{"compound": "cubic gallium arsenide (GaAs)", "space_group": "F4̄3m, no. 216", "system": "As_Ga at the As-core Lomer edge dislocation, Burgers vector 1/2⟨110⟩, line along ⟨110⟩, glide plane (001), core structure: 5/7 ring, one defect per 16.0 Å of line", "method": "dielectric-dependent r2SCAN hybrid on r2SCAN geometries", "remark": "the same calculation in r2SCAN missed its lab check in Si; the crystal between the cell's cores is strongly sheared", "binding energy to the dislocation (positive if they attract, Fermi level 47% of the way up the gap, charge 0 at the core and +1 in the bulk) [eV]": 0.91}
{"compound": "cubic gallium phosphide (GaP)", "space_group": "F4̄3m, no. 216", "system": "Zn interstitial at the Ga-core Lomer dislocation, Burgers vector 1/2⟨110⟩, line along ⟨110⟩, glide plane (001), core structure: 5/7 ring, one defect per 15.4 Å of line", "method": "dielectric-dependent r2SCAN hybrid on r2SCAN geometries", "remark": "the same calculation in r2SCAN missed its lab check in Si; may be much too strong, as the cell's other dislocations add to the shear; the crystal between the cell's cores is strongly sheared", "binding energy to the dislocation (positive if they attract, Fermi level at mid-gap, charge 0 at the core and +2 in the bulk) [eV]": 1.99}
{"compound": "hexagonal silicon carbide (SiC)", "space_group": "P6₃mc, no. 186", "system": "C-site vacancy at the core of the Si-core basal 90° partial (Shockley type), 4H polytype, Burgers vector 1/3⟨1-100⟩, line along ⟨11-20⟩, glide plane (0001), core structure: glide set, with the single-period reconstruction, one defect per 12.3 Å of line", "method": "HSE06 on r2SCAN geometries", "remark": "the same calculation in r2SCAN missed its lab check in Si; may include the metastable core's own relaxation", "binding energy to the dislocation (positive if they attract, Fermi level 0.76 eV above the valence band) [eV]": 1.67, "binding energy to the dislocation (positive if they attract, Fermi level 2.61 eV above the valence band) [eV]": 3.18}
{"compound": "cubic indium phosphide (InP)", "space_group": "F4̄3m, no. 216", "system": "P-site O in the core of the 30° P-core Shockley partial, Burgers vector 1/6⟨112⟩, line along ⟨110⟩, glide plane (111), core structure: glide set, with its core atoms paired along the line, one defect per 16.7 Å of line", "method": "HSE06 on r2SCAN geometries", "remark": "the same calculation in r2SCAN missed its lab check in Si; includes the potential of a charged line, which depends on the cell", "binding energy to the dislocation (positive if they attract, Fermi level 0.55 eV above the valence band) [eV]": 0.65, "binding energy to the dislocation (positive if they attract, Fermi level 1.29 eV above the valence band) [eV]": 1.98}
{"compound": "cubic aluminum arsenide (AlAs)", "space_group": "F4̄3m, no. 216", "system": "V_Al at the As core of the 90° Shockley partial dislocation, Burgers vector 1/6⟨112⟩, line along ⟨110⟩, glide plane (111), core structure: glide set, with the double-period reconstruction, one defect per 16.1 Å of line", "method": "DFT (r2SCAN)", "remark": "this method missed its lab check in Si; includes the potential of a charged line, which depends on the cell", "binding energy to the dislocation (positive if they attract, Fermi level 0.78 eV above the valence band) [eV]": 1.76, "binding energy to the dislocation (positive if they attract, Fermi level 1.18 eV above the valence band) [eV]": 2.23}
{"compound": "cubic silicon (Si)", "space_group": "Fd3̄m, no. 227", "system": "substitutional Ti on the Si site at the 90° Shockley partial dislocation, Burgers vector 1/6⟨112⟩, line along ⟨110⟩, glide plane (111), core structure: glide set, with the single-period reconstruction, one defect per 15.4 Å of line", "method": "HSE06 on r2SCAN geometries", "remark": "the same calculation in r2SCAN missed its lab check; the clean core has a lower form, which was corrected for", "binding energy to the dislocation (positive if they attract, Fermi level 0.1 eV above the valence band) [eV]": 1.46, "binding energy to the dislocation (positive if they attract, Fermi level 0.98 eV above the valence band) [eV]": 1.48}
{"compound": "hexagonal gallium nitride (GaN)", "space_group": "P6₃mc, no. 186", "system": "Sc substituting for Ga at a mixed (a+c) threading dislocation, Burgers vector b = 1/3⟨11-23⟩, ξ ∥ [0001], glide plane (11̄00), most stable core structure found, defect spacing of 10.4 Å along the dislocation line", "method": "DFT (r2SCAN)", "remark": "this method missed its lab check in Si; may not be converged with the cell's size", "binding energy to the dislocation (positive if they attract, charge 0) [eV]": 1.33}
{"compound": "cubic aluminum (Al)", "space_group": "Fm3̄m, no. 225", "system": "substitutional S on the Al site at the 1/2⟨110⟩ 60° dislocation, 1/2⟨110⟩(111) slip system, dislocation line along ⟨110⟩, one defect every 8.5 Å along the dislocation", "method": "DFT-PBEsol", "remark": "the same calculation in r2SCAN missed its lab check", "binding energy to the dislocation (positive if they attract) [eV]": 0.64}
{"compound": "hexagonal aluminum nitride (AlN)", "space_group": "P6₃mc, no. 186", "system": "H substituting for N at a mixed (a+c) threading dislocation, Burgers vector b = 1/3⟨11-23⟩, ξ ∥ [0001], glide plane (11̄00), most stable core structure found, defect spacing of 10.0 Å along the dislocation line", "method": "HSE06 on r2SCAN geometries", "remark": "the same calculation in r2SCAN missed its lab check in Si; the core shifts or is rebuilt, so it depends on the defects' spacing; may not be converged with the cell's size", "binding energy to the dislocation (positive if they attract, charge +2) [eV]": 3.55, "binding energy to the dislocation (positive if they attract, charge 0) [eV]": 3.81, "binding energy to the dislocation (positive if they attract, charge -2) [eV]": 6.53}
{"compound": "cubic boron arsenide (BAs)", "space_group": "F4̄3m, no. 216", "system": "substitutional Cd on the B site at the As-core 90° Shockley partial, Burgers vector 1/6⟨112⟩, line along ⟨110⟩, glide plane (111), core structure: glide set, with the double-period reconstruction, one defect per 13.5 Å of line", "method": "HSE06 on r2SCAN geometries", "remark": "the same calculation in r2SCAN missed its lab check in Si; includes the potential of a charged line, which depends on the cell", "binding energy to the dislocation (positive if they attract, Fermi level 0.13 eV above the valence band) [eV]": 2.37, "binding energy to the dislocation (positive if they attract, Fermi level 0.89 eV above the valence band) [eV]": 2.49}